DFT results

At the r2SCAN level, a Cu1 Lu1 Se3 Sr1(130) slab (space group Cmcm) (terminated by Cu over SrSe) shows a calculated gap at face of 1.37 eV.

At the r2SCAN+rVV10 level, a Bi1 Ge1 Te3(11-26) slab (space group P-31m) (terminated by Te (out of Bi1 Ge1 Te3) over Ge0.5Te1.5 (out of Bi1 Ge1 Te3), BiGe0.5Te1.5 (out of Bi1 Ge1 Te3), BiGeTe2 (out of Bi1 Ge1 Te3) and Bi1 Ge1 Te3) shows a tensile surface stress averaged over directions of 0.1 N/m.

At the r2SCAN with HSE06 band edges level, a vacant strontium site (VSr) in Al2 S4 Sr1 (space group Fddd) (site 8b at 0.12 0.12 0.62, in the growth that favours it most) (remark: further charges may be stable) shows a formation energy with Fermi level at valence band top (charge +3) of 1.73 eV, a formation energy with Fermi level at valence band top (charge 0) of 2.75 eV, a formation energy with Fermi level at valence band top (charge -1) of 3.72 eV and a formation energy with Fermi level at valence band top (charge -2) of 5.11 eV.

At the r2SCAN level, Sb migration by the interstitial mechanism in Sc2O3 (space group Ia-3) (bixbyite, charge +1) shows a migration barrier (in all three dimensions) of 2.54 eV.

At the HSE06 level, antisite selenium on the bismuth sublattice (SeBi) in skippenite (Bi2TeSe2) shows a transition level above valence band (+1/-1) of 0.48 eV and a transition level below conduction band (+1/-1) of 0.72 eV.

According to r2SCAN with HSE06 band edges, a lithium interstitial defect (Li(i)) in rutile MgF2 (space group P4_2/mnm) (in the growth that favours it most) (remark: further charges may be stable) has a formation energy with Fermi level at valence band top (charge +1) of -6.08 eV.

According to r2SCAN+rVV10, P1 S4 V1 (space group P-1) has a nearest neighbours (P–S) of 1.99 Å and a nearest neighbours (V–S) of 2.49 Å.

According to HSE06, a Ba2 N15 Rb1(10-2) slab (space group P2/c) (terminated by N over RbN, from the bulk band edges) has an electron affinity of 1.23 eV.